- a-SiO2 (4.1 OH/nm²), N atom (in a molecule with no bond to the surface; bonded to 2 C and Si) of intact adsorbed SiH(NMe2)3, coverage 0.69 × 10¹⁴ cm⁻²: PBEsol ΔSCF on r2SCAN+rVV10 geometries (remark: not checked against measurements; one small patch, and a learned potential made the glass; the surface is metastable, as it has a lower form) core-level N 1s binding-energy shift (relative to N bonded to 2 C and Si in gaseous SiH(NMe2)3) 0.18 eV
- transition state (TS) of Al(CH3)3(g) + SiH(OSiH3)3(g) → AlH(CH3)2(g) + Si(CH3)(OSiH3)3(g), singlet path; second reactant: a molecular model of a hydride; surface modeled: silica: ωB97X-D3(BJ) Al-C distance (breaking bond) 2.14 Å, Al-C Mayer bond order (breaking bond) 0.52, Si-H distance (breaking bond) 1.68 Å, Si-H Mayer bond order (breaking bond) 0.42, Al-H distance (forming bond) 1.65 Å, Al-H Mayer bond order (forming bond) 0.47
- loss of Br⁻ from the loosely bound SeBr(NH2)⁻ complex to give Se(NH2) in the gas phase: ωB97M-V//ωB97X-D3(BJ) (remark: not checked against measurements) dissociation energy at 0 K 0.63 eV
- water-induced Si–Cl bond scission in the SiH(SiH3)2–Cl cluster model of post-halogen-etch Si in aqueous media, +3 explicit H2O, pure H2O, associative: r2SCAN-D4/SMD//B3LYP-D4 (remark: this method missed its lab check; rough, as its top isn't a saddle) Gibbs energy barrier at 25 °C (largest rise from the reactants or any minimum reached first) 29.8 kJ/mol, log10 of the Eyring rate per bond in s⁻¹ (25 °C, in pure water) 7.6
- amorphous In-Ga-Zn oxide (In:Ga:Zn = 3:1:2), Ga atom (bonded to 5 O at 1.90 to 2.14 Å), defect-free, quenched sample 5: HSE06 on r2SCAN geometries (remark: such values missed their lab check; a learned potential made the glass) quadrupole coupling C_Q of ⁷¹Ga 33.6 MHz
- tetragonal (P42/nmc) Hf0.5Zr0.5O2 with Al on 6.25% of the cation sites and Ta on 6.25% of the cation sites, clamped to the polar phase's (001) plane at +2% biaxial strain, in its own lowest orientation, one quasi-random Hf14Zr14Al2Ta2O64 cell: r2SCAN+rVV10 (remark: the tetragonal cell is distorted, and is tetragonal only on average) mean Bader charge of Al 2.59 e, mean Bader charge of Hf 2.73 e, mean Bader charge of Zr 2.69 e, mean Bader charge of Ta 3.02 e, mean Bader charge of O -1.36 e
- 4H-SiC [P6_3mc], N at an interstitial site next to N at an interstitial site (N_{i}–N_{i}), 4H polytype, charge 0, on the C site with 4 Si at 1.89 Å, atom: N with 2 C at 1.46 to 1.53 Å and 1 Si at 1.65 Å, part of the defect: r2SCAN ΔSCF (remark: such values missed their lab check) core-level N 1s binding-energy shift (relative to N on C's site at charge +1) -1.49 eV, initial-state part of the N 1s shift (relative to N on C's site at charge +1) -1.74 eV, final-state (screening) part of the N 1s shift (relative to N on C's site at charge +1) 0.25 eV
- gas-phase dissociative electron attachment e⁻ + TaCl(OEt) → TaCl + OEt⁻: ωB97M-V//ωB97X-D3(BJ) (remark: not checked against measurements; a ground state's spin is unsure; spin-contaminated) thermochemical threshold energy at 0 K 3.81 eV
- Cl-covered Si(001)-2×1, reaction SiCl2(g) + Cl* → SiCl3* (insertion in a surface bond) at a surface Ge atom next to Si, 2.36 nm² cell: HSE06-D3(BJ)//r2SCAN+rVV10 (remark: not checked against measurements) activation barrier (from the adsorbed state) 0.22 eV, transition-state energy (relative to the separated reactants) -0.19 eV, reverse barrier 1.91 eV, overall barrier (largest rise from any state to a later one) 0.22 eV
- 4-layer stack of BN in Ab Bc Ab Bc stacking, site letters run upward, anions uppercase, external field D/ε0 measured along the upward normal, nuclei fixed, step = V_above − V_below in vacuum once the external field's own potential is taken out: DFT (LDA) (remark: not checked against measurements) electrostatic potential step at -2 V/nm -1515.0 mV, electrostatic potential step at -1 V/nm -681.9 mV, electrostatic potential step at -0.4 V/nm -181.7 mV, electrostatic potential step at 0 V/nm 151.6 mV, electrostatic potential step at 0.4 V/nm 484.9 mV, electrostatic potential step at 1 V/nm 985.1 mV
- one Au atom on a free-standing 1H-MoS2 monolayer with an S tetravacancy, two adjacent sites vacant in both the top and bottom faces, relaxed adsorbed position, 77 atoms per periodic cell of the sheet: HSE06+rVV10 on r2SCAN+rVV10 geometries highest filled level relative to the vacuum (on the atom's side) -5.88 eV, lowest empty level relative to the vacuum (on the atom's side) -4.82 eV
- interstitial O2 molecule in 4:2:3 amorphous In-Ga-Zn oxide (ratio In:Ga:Zn), void-adjacent site where it sits as triplet O2 in charge state 0, one O not bonded to any metal, the other bonded to In at 2.59 Å: HSE06 (relaxed in HSE06) (remark: a learned potential made the glass; not checked against measurements, and a related check on crystals missed; one site in one model) transition level below conduction band (0/-2) 0.65 eV